bare (0001)-oriented α-Al$_{2}$O$_{3}$ surface, etch step COF2(g) → COF (on 1 Al and 1 O) + F (on 1 Al), with the surface's Al-Al, Al-O and Al-O parted (COF2 breaking its C-F bond), 1.37 nm² slab model by r2SCAN+rVV10 (remark: charges from the smooth valence density) => transition-state Bader charge summed over all atoms of the incoming gas -0.16 e, net charge of the gas-derived atoms from Bader analysis of the adsorbed product state -0.38 e
β-phase Si$_{3}$N$_{4}$ (0001) surface functionalized with NH$_{2}$ at 6.0 groups/nm² and NH at 6.0 groups/nm², etch step (*N)2Si(OH)2 + HF(g) → (*N)SiF(OH)2 + *NH (HF breaking the Si-N back bond; once the site has reacted with 1 H2O; the site also has a dative bond to *NH2), 1.50 nm² slab model by r2SCAN+rVV10 (remark: includes the relief of any strain from the step before; other bonds change too; charges from the smooth valence density) => net charge of the gas-derived atoms from Bader analysis of the adsorbed product state -0.40 e
bare m-ZrO$_{2}$($\bar{1}$11), etch step Br2(g) → Br (on 1 O) + Br (on 1 Zr) (Br2 breaking its Br-Br bond), 1.33 nm² slab model by r2SCAN+rVV10 (remark: charges from the smooth valence density) => transition-state Bader charge summed over all atoms of the incoming gas -0.38 e, net charge of the gas-derived atoms from Bader analysis of the adsorbed product state -0.38 e